Simulation summary

According to r2SCAN with semicore states, an O atom (bonded to 2 In and 1 Zn at 1.88 to 2.12 Å) in reduced-density amorphous InGaZnO₄ (ρ = 5.24 g cm⁻³) (defect-free quenched configuration #1) (remark: such values missed their lab check; a learned potential made the glass) has a ¹⁷O quadrupole coupling C_Q (eQV_zz/h) of 3.95 MHz.